* HfFeSi2 in Immm: DFT-r2SCAN (remark: metallic, and in good metals electrons carry most of the heat) Pugh's ratio B/G 1.32, P-wave velocity VP 5.92 km s⁻¹, S-wave velocity VS 3.63 km s⁻¹, vm 4.01 km s⁻¹, Debye temperature 496 K, lower limit of lattice thermal conductivity 1.3 W m-1 K-1
* CoMn3N4 in I-42m: DFT-r2SCAN Co 3d PDOS at EF (states/eV/Co atom) 0.75, Mn 3d PDOS at EF (states/eV/Mn atom) 0.43, N 2p PDOS at EF (states/eV/N atom) 0.29
* Mg7Au2Ga in P3m1: DFT-r2SCAN CIELAB lightness L* 85, colour parameter a* -3, b* -2, C* 4
* Ni3Ir2Zn in P-1: DFT-r2SCAN N(EF) with SOC 0.97 per eV per atom, cohesive energy with SOC 4.71 eV atom⁻¹
* Pb2MnAlS5 in Cmc21: DFT-r2SCAN magnetization M 0.00 μB per atom
* Na4Ho3YSe8 in R-3m: r2SCAN+rVV10 NN Ho–Se separation 2.85 Å, NN Y–Se separation 2.86 Å, NN Na–Se separation 2.98 Å
* Ca2MgZn4Si3 in P-4m2: DFT-r2SCAN Re(ε) at 633 nm 12, imaginary part of the relative permittivity at 633 nm 20
* BaNi2Ga5 in Immm: DFT-r2SCAN average volume per atom 18.2 Å^3/atom
* Zr(NH2)2F2 in C2/m: r2SCAN+SOC spin splitting of the valence band 0.00 meV, VB spin-splitting coefficient α 0.00 eV Å, spin-splitting energy ΔE (CB) 0.00 meV, spin-splitting coefficient αCB 0.00 eV Å
* Cs3Bi7Se12 in Cm: r2SCAN+rVV10 shifted to the HSE06 gap n(0) 3.35, high-frequency dielectric constant ε∞ 11.2, real part of the complex refractive index at 589 nm 4.41, long-wavelength Δn 0.247, Δn at 589 nm 1.096, threshold energy for direct absorption of 1 per micrometer 1.58 eV
* Ce3(BO3)2Cl3 in P63/m: r2SCAN+U spin splitting between the valence band edges 2.16 eV, spin splitting between the conduction band edges 0.81 eV
* Cs2CrBr6 in Fm-3m: r2SCAN+U+rVV10 average Bader volume of Cs 35.5 Å³, average Bader volume of Cr 10.0 Å³, average Bader volume of Br 35.4 Å³
* Sc6Mg5Ga in Cmmm: DFT-r2SCAN density of states at the Fermi level 0.92 per eV per atom
* Pd2Se in C2/c: DFT-r2SCAN B0 131 GPa
* K3Y2USe6 in C2/m: r2SCAN+rVV10 spin splitting between the valence band edges 2.09 eV, spin splitting between the conduction band edges 0.16 eV
* CeZr2GeO8 in I-42m: DFT-r2SCAN number of electrons in occupied 5d states per Ce atom 1.4, occupied Ce 5d band center relative to the valence band maximum -3.16 eV, number of electrons in occupied 4f states per Ce atom 0.8, occupied Ce 4f band center relative to the valence band maximum -1.61 eV, number of electrons in occupied 4d states per Zr atom 1.7, occupied Zr 4d band center relative to the valence band maximum -3.01 eV
* Zr3Ni7As4 in C2/m: DFT-HSE06 calculated band-gap energy 0.00 eV
* Cu2MnCr3O8 in R-3m: DFT-HSE06 largest sphere-integrated Mn moment magnitude 2.92 μ_B, largest sphere-integrated Cr moment magnitude 2.46 μ_B, largest sphere-integrated Cu moment magnitude 0.48 μ_B
* Tl3GdBr6 in C2: DFT-HSE06 calculated min. direct gap 4.05 eV, calculated band gap with SOC 3.69 eV
* Sc3PtN in Pm-3m: DFT-r2SCAN interband contribution to ε2 at 0.5 eV 37, interband contribution to ε2 at 0.75 eV 40, interband contribution to ε2 at 1 eV 21, interband contribution to ε2 at 1.25 eV 9.3, interband contribution to ε2 at 1.5 eV 8.8, interband contribution to ε2 at 2 eV 9.0
* Rb2NaTiOF5 in I4mm: DFT-HSE06 calculated min. direct gap 6.07 eV, calculated band gap with SOC 6.06 eV
* CaRuVO6 in P-31c: DFT-r2SCAN mean Bader effective charge QB of Ca 1.68 e, mean Bader effective charge QB of Ru 2.16 e, mean Bader effective charge QB of V 2.37 e, mean Bader effective charge QB of O -1.03 e
* Sr5Zn2Sn5 in C2/m: DFT-r2SCAN Sr 4d PDOS at EF (states/eV/Sr atom) 0.24, Zn 3d PDOS at EF (states/eV/Zn atom) 0.010, Sn 5s PDOS at EF (states/eV/Sn atom) 0.035, Sn 5p PDOS at EF (states/eV/Sn atom) 0.53
* HfTa3N6 in P21/m: DFT-r2SCAN density of states at the Fermi level 0.20 per eV per atom